Calculations on electrons as charge carriers in Rb2TeI6 in Fm-3m with r2SCAN with spin–orbit coupling yield a Seebeck coefficient α for a doping density of 1e+18/cm³ at 900 K of -588 μV/K, a Seebeck coefficient α for a doping density of 1e+19/cm³ at 900 K of -397 μV/K, a Seebeck coefficient α for a doping density of 1e+20/cm³ at 900 K of -208 μV/K and a Seebeck coefficient α for a doping density of 1e+21/cm³ at 900 K of -51 μV/K.
Calculations on YPt5Sb in P4/mmm with r²SCAN yield a plasma frequency of 2.8 eV, an rms electron speed at EF of 0.65 ×10⁶ m/s, a Fermi-level density of states g(EF) summed over spin of 0.13 per eV per atom, an electron–phonon coupling constant λ of 0.12, a transport e-ph coupling strength (λtr) of 0.12 and a phonon energy ħω where cumulative λtr(ω) reaches λtr/2 of 11 meV.